First-principles data

Q: What does r2SCAN+rVV10 give for HgO3Zn2 (Pmn21)?
A: The density is 8.29 g/cm³, the energy above competing phases is 123 meV/atom, the cohesive energy is 3.25 eV/atom and the states at Fermi level is 0.00 per eV per atom.

Task: estimate the DFT-r2SCAN result for Lu2O5Sr2 (P-3m1).
Answer: density 7.59 g/cm³, energy above competing phases 188 meV/atom and cohesive energy 6.24 eV/atom

Q: What does r2SCAN+U give for NiVF4 (Pmna) (remark: the magnetic order is undecided)?
A: The magnetic moment is 0.17 μB per atom.

Task: estimate the DFT-r2SCAN result for AlCl3Cs (R-3m).
Answer: volume 36.4 Å³ per atom